DFT results

1. amorphous SiO2/largely crystalline HfO2 with an oxide layer of 75% Sr and 25% Al: r2SCAN with HSE06's opening (remark: a learned potential made the glass) theoretical slab band-gap energy 4.730 eV
2. Zr5Si3 on top of Si(100), with segregated O: r2SCAN with HSE06 band edges (remark: this method failed its lab check) n-SBH 0.35 eV, p-SBH 0.77 eV
3. cubic CoSi2(111)/cubic Ca(111) interface: r2SCAN+rVV10 interface separation energy 2.87 J m-2, shortest interatomic distance across the interface 2.89 angstrom, contact potential difference Φ(CoSi2) − Φ(Ca) 2.08 eV
4. B3 BeTe(110)/cubic CdS(110) interface: r2SCAN+rVV10 interface separation work (W_sep) 1.30 J m-2, shortest interatomic distance across the interface 2.08 angstrom, interfacial dipole shift 0.14 eV
5. crystalline HfYN2 on amorphous HfO2, with 2 O/nm² at the interface: DFT (r2SCAN) (remark: a learned potential made the glass) work function of the separated electrode 4.046 eV, unrelaxed work of separation 3.803 J m-2
6. VSi2 on top of Si(111), with segregated Sn: DFT (r2SCAN) interfacial energy σ 1.90 J m-2
7. Al in place of Ge at the interface of NiGe(212) on Ge(001), 1.55×10¹⁴ per cm²: hybrid DFT (HSE06) (remark: an idealized interface; the same calculation in r2SCAN failed its lab check) n-type Schottky barrier height 0.64 eV, p-type SBH 0.10 eV
8. Tc3Ta on amorphous ZrO2: DFT (r2SCAN) (remark: a learned potential made the glass; this method failed a lab check: effective work function on HfO₂) effective metal work function 4.076 eV
9. B3 BeTe(110) deposited on tetragonal CdSnP2(110), coincidence cell 4: r2SCAN+rVV10 (remark: this method missed its lab check) valence-band edge of BeTe above that of CdSnP2 -0.07 eV, conduction-band edge of BeTe above that of CdSnP2 1.13 eV
10. high-temperature BaSiO3(001)/InSe(0001) [P-6m2] interface: r2SCAN+rVV10 interface separation energy 0.29 J m-2, shortest interatomic distance across the interface 3.19 angstrom, interface dipole potential step ΔV -0.42 eV
11. tetragonal CoPt(100)/cubic ZrO2(110) interface: r2SCAN+rVV10 (remark: this method failed a lab check: work of separation) interface separation energy 2.26 J m-2
12. ZrPd3 on SiGe(001): r2SCAN with HSE06 band edges (remark: this method failed its lab check) n-SBH 0.85 eV, p-SBH 0.19 eV